formula, symmetry, case, method, remark, result
ordered Hf0.5Zr0.5O2, #7, "H-Sc pair (H_i–Sc_Hf), polar orthorhombic phase, Hf and Zr in alternate (001) planes, charge -1, spin 1/2, about C1 symmetry, nucleus: Sc with 7 O at 2.10 to 2.32 Å and 1 H at 2.36 Å, part of the defect, 3.77 Å from the atom with the most spin", DD-PBE0 on HSE06 geometries, this charge is never the stable one, net spin on the atom (in its Voronoi cell) 0.004 electrons
germanium, -, "Mn at a substitutional site, at the measured lattice, charge -1, spin 2, about Cs symmetry, nucleus: Ge with 3 Ge at 2.42 to 2.46 Å and 1 Mn at 2.46 Å, 2.46 Å from the atom with the most spin, mean of 2 alike", r2SCAN on HSE06 geometries, -, net spin on the atom (in its Voronoi cell) -0.030 electrons
indium phosphide, -, "In-on-P antisite defect, charge 0, spin 1, about C3v symmetry, nucleus: In with 4 P at 2.54 to 2.56 Å, 6.56 Å from the atom with the most spin, mean of 3 alike", PBEsol on HSE06 geometries, -, net spin on the atom (in its Voronoi cell) 0.009 electrons
cubic yttria, -, "O-Ge pair (O_i–Ge_Y), charge +2, spin 1/2, on the Y site with 6 O at a mean 2.28 Å, about C1 symmetry, nucleus: Y with 7 O at 2.23 to 2.54 Å, 2.26 Å from the atom with the most spin", DD-PBE0 on HSE06 geometries, -, net spin on the atom (in its Voronoi cell) -0.011 electrons
antiferrodistortive STO, -, "Mo at the Ti position, charge 0, spin 1, about C4h symmetry, nucleus: Mo with 6 O at 1.96 to 2.02 Å, part of the defect and with the most spin", DD-PBE0 on HSE06 geometries, some of the distortion may be the host's own, net spin on the atom (in its Voronoi cell) 1.227 electrons
monoclinic hafnia, #14, "W-Sc pair (W_Hf–Sc_Hf), charge +2, spin 1/2, about C1 symmetry, nucleus: Hf with 7 O at 2.03 to 2.20 Å, 2.14 Å from the atom with the most spin", PBEsol on HSE06 geometries, -, net spin on the atom (in its Voronoi cell) -0.011 electrons
zinc-blende GaAs, F-43m, "Pd on Ga's site, charge 0, spin 3/2, about Td symmetry, nucleus: Ga with 4 As at 2.45 to 2.46 Å, 3.99 Å from the atom with the most spin, mean of 12 alike", r2SCAN on HSE06 geometries, the ground state is unsure, net spin on the atom (in its Voronoi cell) 0.022 electrons
4H-silicon carbide, -, "Si-Sc pair (Si_C–Sc_Si), 4H polytype, charge 0, spin 1/2, on the quasi-cubic site of C and the quasi-cubic site of Si, about C3v symmetry, nucleus: C with 4 Si at 1.87 to 1.90 Å, 3.22 Å from the atom with the most spin, mean of 3 alike", r2SCAN on HSE06 geometries, -, net spin on the atom (in its Voronoi cell) 0.034 electrons
m-zirconium dioxide, -, "H-Sc pair (H_i–Sc_Zr), charge +1, spin 1/2, about C1 symmetry, nucleus: Sc with 7 O at 2.11 to 2.27 Å and 1 H at 2.28 Å, part of the defect, 2.27 Å from the atom with the most spin", hybrid DFT (HSE06), "a lower, rearranged state exists", net spin on the atom (in its Voronoi cell) -0.010 electrons; net s spin on the atom (in its PAW sphere) -0.001 electrons; net p spin on the atom (in its PAW sphere) -0.002 electrons; net d spin on the atom (in its PAW sphere) -0.010 electrons
C, Fd-3m, "Mo on C's site, charge -1, spin 1/2, about D2d symmetry, nucleus: C with 4 C at 1.50 to 1.56 Å, 2.59 Å from the atom with the most spin, mean of 8 alike", r2SCAN on HSE06 geometries, -, net spin on the atom (in its Voronoi cell) 0.008 electrons
anatase (titanium dioxide), -, "Co at the Ti position, charge 0, spin 1/2, about C2v symmetry, nucleus: Ti with 6 O at 1.94 to 1.96 Å, 3.74 Å from the atom with the most spin, mean of 2 alike", DD-PBE0 on HSE06 geometries, "a lower, rearranged state exists", net spin on the atom (in its Voronoi cell) 0.004 electrons
alpha-quartz SiO2, P3221, "C on Si's site next to Zr on Si's site, charge -1, spin 1/2, about C1 symmetry, nucleus: Si with 4 O at 1.61 to 1.63 Å, 2.57 Å from the atom with the most spin", r2SCAN on HSE06 geometries, "a lower, rearranged state exists", net spin on the atom (in its Voronoi cell) 0.001 electrons
silicon, -, "Se-Pt pair (Se_Si–Pt_Si), charge +1, spin 1/2, about C1 symmetry, nucleus: Si with 1 Pt at 2.32 Å and 3 Si at 2.33 to 2.41 Å, 2.32 Å from the atom with the most spin", DD-PBE0 on HSE06 geometries, sensitive to the k-mesh, net spin on the atom (in its Voronoi cell) 0.092 electrons
sapphire (aluminum oxide), -, "Cu-Ca pair (Cu_i–Ca_Al), charge -1, spin 1/2, about C3 symmetry, nucleus: Cu with 6 O at 2.10 to 2.24 Å and 1 Al at 2.14 Å, part of the defect, 2.14 Å from the atom with the most spin", hybrid DFT (HSE06), this charge is never the stable one, net spin on the atom (in its Voronoi cell) 0.224 electrons; net s spin on the atom (in its PAW sphere) 0.075 electrons; net p spin on the atom (in its PAW sphere) 0.030 electrons; net d spin on the atom (in its PAW sphere) 0.042 electrons
hexagonal La2O3, P-3m1, "Ge on La's site next to Ge on La's site, charge +1, spin 1/2, about C1 symmetry, nucleus: La with 7 O at 2.31 to 3.03 Å, 4.89 Å from the atom with the most spin", DD-PBE0 on HSE06 geometries, this charge is never the stable one, net spin on the atom (in its Voronoi cell) 0.004 electrons
zirconium silicate, #141, "vacancy-La pair (V_O–La_Zr), charge 0, spin 1/2, about Cs symmetry, nucleus: Si with 3 O at 1.61 to 1.62 Å, with the most spin", r2SCAN on HSE06 geometries, this charge is never the stable one, net spin on the atom (in its Voronoi cell) 0.543 electrons